At the BEEF-vdW on rescaled rev-vdW-DF2 geometries level, an atomic F adlayer on the Al/Ru-terminated RuAl(110) surface (F coverage of 5.3 atoms/nm²) (remark: the same calculation in rev-vdW-DF2 missed its lab check on pure metals) shows a reaction energy per F atom for HF(g) → F* + ½ H2(g), negative if exothermic of -0.98 eV. According to HSE06 ΔSCF on r2SCAN+rVV10 geometries, an N atom (bonded to H, N and C) of intact adsorbed benzotriazole on bare Ge(100), with buckled dimers (p(2×2)) (coverage 0.78 per nm²) (remark: its lab check passed, but had no case like this; less sure, as electrons probably drifted into a level that the hole pulls down) has a N 1s core-level binding energy (CLBE, from the surface's pre-adsorption vacuum level, aligned to one measured peak) of 406.47 eV. At the DFT (PBEsol) level, the band of the bend of OH bonded to Si (mixed with the Si-O stretch of OH bonded to Si; motion of the slab's own bonds; 5 modes per cell) at the reacting site after the step Zr-O-H* + HfCl4 → Zr-O-HfCl3* + HCl (earlier: ZrCl4 binds at O-H and loses Cl as HCl, then H2O replaces the grafted group's Cl with OH, releasing HCl (three times)) on α-cristobalite SiO2(101) slab bearing 4.9 single silanols (≡Si-OH) per square nanometer of surface (in-plane cell area of 1.6 nm²) (remark: not checked against measurements; the product may have lower forms; rough, from few k-points) shows an in-plane IR intensity per cell (x + y) of 690 km/mol. According to rev-vdW-DF2//r2SCAN+rVV10, the reaction La* + 3 Cl* + 2 H(Me2amd)(g) → La vacancy + LaCl(Me2amd)2(g) + 2 HCl(g) (Me2amd = N,N'-dimethylacetamidinate) at a top La atom (originally bonded to 8 Cl) on LaCl3(10-10) (1.96 nm² cell) (remark: r2SCAN+rVV10 missed its lab check on which materials etch) has an overall reaction energy per removed atom of 5.18 eV. At the DD-PBE0 on HSE06 geometries level, Au on Si's site next to In on Si's site in diamond cubic Si (Fd-3m) (charge +1, spin 1/2, about Cs symmetry, nucleus: Si with 4 Si at 2.33 to 2.36 Å, 6.19 Å from the atom with the most spin, mean of 2 alike) (remark: the isotropic part lacks core polarization) shows a ²⁹Si isotropic hyperfine coupling constant of -5.55 MHz and an axial component b of the ²⁹Si hyperfine tensor (A∥ = a + 2b) of -3.62 MHz. According to LAK on r2SCAN geometries, a Zn atom (bonded to 3 O and 1 H; to 4 O without the defect; 1.82 Å from the defect) at an O vacancy holding one H (charge +1; as H on metal; the missing O was bonded to 2 In and 2 Zn; nearest metals Zn at 1.9 Å, Zn at 1.9 Å, In at 2.1 Å, In at 2.5 Å and Zn at 3.7 Å) in amorphous 3:1:1 indium-gallium-zinc oxide (remark: such values missed their lab check; a learned potential made the glass) has a ⁶⁷Zn quadrupolar coupling constant C_Q of 29.3 MHz. According to HSE06 on r2SCAN geometries, an O atom (bonded to 1 In and 2 Ga; 3.00 Å from the defect) at an O vacancy with one H 3.2 Å away (charge -1; as H on metal; the missing O was bonded to 1 In and 2 Ga; the metals nearest to the vacant site are In at 1.7 Å, Ga at 1.7 Å, Ga at 2.2 Å, Ga at 2.6 Å and Ga at 3.5 Å) in a-In-Ga-O (cation ratio In:Ga = 1:1) (remark: such values missed their lab check; a learned potential made the glass; metals trap two of the electrons, and in HSE06 such forms are almost never as stable as charge +1; includes a lasting rearrangement of the glass) has a ¹⁷O C_Q of 5.97 MHz. According to hybrid DFT (HSE06), Se on N's site in β-Si3N4 (P63/m) (charge -2, spin 1/2, on the N site with 3 Si at a mean 1.74 Å, about C1 symmetry, nucleus: Si with 4 N at 1.69 to 1.75 Å, 5.53 Å from the atom with the most spin) (remark: this charge is never the stable one; the isotropic part lacks core polarization) has a ²⁹Si isotropic hyperfine coupling constant of -19.3 MHz and an axial component b of the ²⁹Si hyperfine tensor (A∥ = a + 2b) of -1.01 MHz. According to r2SCAN with semicore states, a Zn atom (bonded to 5 O at 2.03 to 2.20 Å) in a-In-Zn-O (cation ratio In:Zn = 5:1) (defect-free, melt-quenched sample 3) (remark: such values missed their lab check; a learned potential made the glass) has a ⁶⁷Zn quadrupolar coupling constant C_Q of 19.2 MHz. According to DFT (r2SCAN), o-HfO2 (Pca21) with 12.5 cation % La filled layer by layer into adjacent cation planes stacked along [001] and compensating vacancies at 3.12% of the O positions (supercell of Hf28La4O62, σ_ij = 0 for all components) (remark: not checked against measurements; the polar phase is strongly distorted) has a mean electronic dielectric constant of 4.66. At the harmonic transition-state theory on rev-vdW-DF2 level, the reaction HCOOH* → COOH* + H* on Mo(110) precovered with 3.6 PF3 per nm² (1.12 nm² cell) (remark: this method missed its lab check on clean surfaces' barriers) shows a log10(k_1/s⁻¹), forward step, T = 200 °C of 10.4, a log10(k_1/s⁻¹), forward step, T = 300 °C of 11.0, a log10(k_1/s⁻¹), forward step, T = 400 °C of 11.5 and a log10 of the reverse rate coefficient in s⁻¹ per surface site at 300 °C, for unit coverages of the reacting species of 5.7. At the LAK on r2SCAN geometries level, the nearest metal to an H on metal at an O vacancy holding one H (charge -1; with two electrons trapped on metals) in amorphous 1:1:4 indium-gallium-zinc oxide (remark: such values missed their lab check; a learned potential made the glass; most sites may ionize in a larger cell; some sites include a lasting rearrangement of the glass; most sites are probably less stable than at charge +1) shows a magnitude of the ⁶⁷Zn quadrupole coupling constant C_Q, averaged over 16 sites where the metal is Zn of 23.0 MHz, a smallest absolute ⁶⁷Zn NQCC (C_Q) of 16 sites with Zn in that position of 6.9 MHz, a largest absolute ⁶⁷Zn NQCC (C_Q) of 16 sites with Zn in that position of 51.0 MHz, a 1σ dispersion in the magnitude of C_Q (e²qQ/h) for ⁶⁷Zn over 16 zinc sites of 10.6 MHz, a mean magnitude of the nuclear quadrupole coupling constant C_Q of ⁶⁷Zn over the 3 sites bonded to 2 O and 1 H of 36.3 MHz and a mean magnitude of the nuclear quadrupole coupling constant C_Q of ⁶⁷Zn over the 12 sites bonded to 3 O and 1 H of 20.2 MHz. According to DFT (r2SCAN), an O atom (bonded to 2 Ga and 2 Zn; 3.33 Å from the defect) at interstitial H (charge -1; as a hydroxyl; nearest metals Ga at 2.4 Å, Zn at 2.7 Å, Ga at 2.7 Å, Ga at 3.0 Å and Zn at 3.1 Å) in a-Ga-Zn-O (cation ratio Ga:Zn = 2:1) (remark: not checked against measurements; a learned potential made the glass; metals trap two of the electrons; without the cell's charged background, about 0.2 eV higher per unit of positive charge; with the core hole its sign may differ) has an initial-state O 1s core-level shift (CLS) from the mean O binding energy in the defect-free film of -0.44 eV and a defect-induced initial-state shift in the O 1s binding energy of the same atom of -0.58 eV. According to DFT (r2SCAN), diffusion of the pair of substitutional Nb and a vacancy on Al sites along the Σ5 (210)[001] symmetric tilt grain boundary in L12 Al3Sc (remark: not checked against measurements) has a defect segregation energy with respect to bulk Al3Sc (negative = bound) of -1.31 eV. At the DFT (r2SCAN) level, an additional H atom in a-Cu60Zr40 (one structural model, energetically preferred site, distances to Zr: 2.07, 2.12, 2.12, 2.14 Å) (remark: a learned potential made the glass) shows a wavenumber of the lowest of three localised hydrogen modes in a rigid host of 922 cm-1, an intermediate of the three vibrational eigenfrequencies of the H atom in a static host of 1092 cm-1 and a H vibrational frequency (frozen host, highest of three modes) of 1135 cm-1. At the r2SCAN+rVV10 level, the Sn monomer at an A step (square microfacet) on Ru(0001) (remark: the slab's magnetism may be an artefact) shows a ΔE(terrace → step foot) of -1.089 eV. According to harmonic transition-state theory on r2SCAN+rVV10//rev-vdW-DF2, the reaction Ti(N(CH3)2)3(Cp)* → Ti(N(CH3)2)3* + (Cp)* on N/Ti-terminated TiN(100) (remark: the same calculation in rev-vdW-DF2 missed its lab check on barriers; the saddle is mainly another motion than the bond's breaking) has a log10(k_1/s⁻¹), forward step, T = 200 °C of 5.1, a log10(k_1/s⁻¹), forward step, T = 300 °C of 6.6, a log10(k_1/s⁻¹), forward step, T = 400 °C of 7.6, a log10 of the reverse rate coefficient in s⁻¹ per surface site at 300 °C, for unit coverages of the reacting species of -5.1 and a log10 of the fraction of gas-phase collisions with the surface that lead to reaction at 300 °C of -0.7. At the RPBE level, a single Ti atom adsorbed on Fe(100) (remark: the same calculation in r2SCAN+rVV10 missed its lab check on barriers; a lower route may have been missed; functionals disagree on its spin) shows a minimum activation energy for surface diffusion by hopping of 0.380 eV and a surface exchange barrier of 0.860 eV. At the PBE0-D3(BJ)/SMD//B3LYP-D4 level, the aqueous cleavage of the Si-Si bond of SiH(SiH3)2-SiH3 (a cluster model of silicon) by F⁻ (2 further explicit waters, etchant at 1 mol/L, associative path) (remark: this method missed its lab check) shows an effective activation Gibbs energy at 25 °C (maximum rise above the lowest preceding minimum, reactants included) of 108.6 kJ/mol and a log10(k_Eyring/s⁻¹) per bond at 25 °C with 1 mol/L etchant of -6.2. According to rev-vdW-DF2, the band of the symmetric C-H stretch of CH3 bonded to Si (2 modes per cell) at the reacting site before the step O-H* + O-SiMe2(NMe2)* → (O)2SiMe2* + HNMe2 (earlier: SiMe2(NMe2)2 binds at O-H and loses NMe2 as HNMe2) on α-Al2O3(0001) (hydroxylated, bridging OH: 15.3 nm⁻²) (in-plane cell area of 1.4 nm²) (remark: such values missed their lab check in r2SCAN+rVV10) has an intensity-weighted average harmonic wavenumber of 2927 cm-1. According to transition-state theory with Eckart tunneling on PBE0-D3(BJ)//ωB97X-D3(BJ), the protolytic elimination of H2 from GeH4 + H2O2 to form GeH3OOH in the gas phase (remark: the same calculation in ωB97M-V missed its lab check on rates) has a decadic logarithm of the reaction rate constant in cm³ per molecule per second at 100 °C in the high-pressure limit of -35.5, a decadic logarithm of the reaction rate constant in cm³ per molecule per second at 200 °C in the high-pressure limit of -30.7, a decadic logarithm of the reaction rate constant in cm³ per molecule per second at 300 °C in the high-pressure limit of -27.5 and a decadic logarithm of the reaction rate constant in cm³ per molecule per second at 400 °C in the high-pressure limit of -25.2. At the RPBE//r2SCAN+rVV10 level, the reaction CH3* + H* → CH4(g) (recombinative desorption) at the two atoms of one dimer (C-CH3 and C-H) on diamond(001)-2×1 with the rest of the surface covered by H (A = 1.01 nm² per surface cell) (remark: r2SCAN+rVV10 missed its lab check on barriers; a higher saddle may lie on the way; the saddle covers only part of the step) shows an E_a of 3.63 eV and an E_b,rev referenced to the adsorbed products of 1.41 eV. At the ωB97M-V//ωB97X-D3(BJ) level, the reactant complex of the gas-phase protolysis InCl3 + CH3CH2OH → In(CH3CH2O)Cl2 + HCl (singlet) (remark: not checked against measurements) shows an enthalpy minus the summed enthalpies of the isolated reactants, all at 298 K of -99.6 kJ/mol. According to PBE0-D3(BJ)//ωB97X-D3(BJ), the gas-phase ligand exchange ReCl5 + Al(CH3)3 → Re(CH3)Cl4 + Al(CH3)2Cl (remark: not checked against measurements; a far lower saddle may exist; strong spin-orbit coupling is left out) has an enthalpy of the transition state at 298 K relative to the separated reactants for step 2 of 2 on the triplet pathway of -66.9 kJ/mol.